Computed values

Compound	Space group	Theory	Ordinary index no at 589 nm (E ⊥ c)	nc(589 nm)
tetragonal AtFSr	P4/nmm, tetragonal	r2SCAN+rVV10 shifted to the HSE06 gap	2.08	1.99